Computed values

formula & symmetry & case & theory & result & experimental value \\
\hline
NaNCO & No. 160 & - & HSE06@PBE & computed E_g 5.9 eV & - \\
ordered Ge0.5Si0.5C & No. 160 & -1.2% (11-20) biaxial strain & PBEsol & bulk modulus B 199 GPa & - \\
Ta (tantalum) & No. 229 & +0.75% (001) biaxial strain & r2SCAN & ρ(300 K) 15 micro-ohm cm & unstrained Ta (Im-3m): resistivity = 12.4 μΩ cm (bulk) \\
HfMg2B6 & No. 166 & - & PET-OMAD-S (machine-learned potential) & E_form -0.4 eV per atom & - \\